Calculated properties

Within rev-vdW-DF2, CH3C adsorbed on Ru(10-11) is found to have a net Bader charge on the adsorbate of -0.51 e, a work function change on adsorption (one adsorbate per 0.93 nm²) of -0.36 eV and a highest harmonic wavenumber of the adsorbate of 2973 cm-1.
adsorbed Al(CH₃)₃I on Mo(111) was studied in rev-vdW-DF2, where its net Bader charge on the adsorbate equals -0.61 e, its work function change on adsorption (one adsorbate per 1.2 nm²) equals -0.37 eV and its highest harmonic wavenumber of the adsorbate equals 3009 cm-1.
PhSH adsorbed on TiN(111), with a full layer of NH in the places of the next N (coverage 1.08 per nm², intact) was studied in r²SCAN+rVV10 (remark: an idealized termination), where its net Bader charge on the adsorbate equals -0.01 e and its work function change on adsorption equals 0.35 eV.
SiN adsorbed on Ir(111) was studied in rev-vdW-DF2, where its net Bader charge on the adsorbate equals -0.12 e, its work function change on adsorption (one adsorbate per 1.03 nm²) equals -0.21 eV and its highest harmonic wavenumber of the adsorbate equals 618 cm-1.
O₃ adsorbed on the Rh(111) surface precovered with 2.0 × 10^14 CH₂CHCH₂/cm² (1.01 nm² surface supercell) was studied in rev-vdW-DF2 (remark: a stray imaginary mode, so a lower structure may lie near; an adsorbed state may be short-lived; it may split as it lands), where its net Bader charge on the adsorbate equals -0.94 e, its work function change on adsorption equals 0.34 eV and its highest harmonic wavenumber of the adsorbate equals 630 cm-1.
AlMeCl2 adsorbed on α-cristobalite SiO2(101) with 4.9 single silanols per nm² (molecular adsorption, coverage 0.61 nm⁻²) was studied in r²SCAN+rVV10, where its net Bader charge on the adsorbate equals 0.05 e and its vacuum level shift on adsorption equals 0.31 eV.
Within r²SCAN+rVV10, MoOCl₄ adsorbed on the fluorinated α-Al₂O₃(0001) surface with a bridging F density of 15.3 nm⁻² (molecular adsorption, coverage 0.73 nm⁻²) is found to have a net Bader charge on the adsorbate of 0.03 e and a vacuum level shift on adsorption of 0.08 eV.
Within rev-vdW-DF2, ring-C6 adsorbed on Si-terminated MnP-type RhSi(011) (axes b < a < c) (ring-C6: a ring of bare carbon atoms) is found to have a net Bader charge on the adsorbate of -2.26 e, a work function change on adsorption (one adsorbate per 1.58 nm²) of 0.18 eV and a highest harmonic wavenumber of the adsorbate of 1349 cm-1.
Within r²SCAN+rVV10, atomic Cl adsorbed on bare monoclinic ZrO2(001) (coverage 0.93 per nm²) (remark: the surface is metastable, as it has a lower form; a bond of the surface opens) is found to have a net Bader charge on the adsorbate of -0.71 e, a vacuum level shift on adsorption of 0.27 eV and a magnitude of the adsorbate's Hirshfeld spin moment of 0.00 μB.
Within r²SCAN+rVV10, SiF2 adsorbed on Si(100)-(2×1), with one H on each dimer atom (coverage 0.85 per nm², intact) (remark: at best metastable, as a reacted form is lower in r2SCAN+rVV10) is found to have a net Bader charge on the adsorbate of -0.06 e and a vacuum level shift on adsorption of 0.34 eV.
Within rev-vdW-DF2, c-C(O)CH₂CHCHCHCHCH₂CH/Cu(111) is found to have a net Bader charge on the adsorbate of -0.69 e, a work function change on adsorption (one adsorbate per 0.9 nm²) of -1.20 eV and a highest harmonic wavenumber of the adsorbate of 3039 cm-1.